Calculations on Si substituting for Ni in NiAl3 (space group Pnma) (1 in 8) with r2SCAN (remark: doubtful) yield a substitution energy E<sub>sub</sub> of 2.59 eV.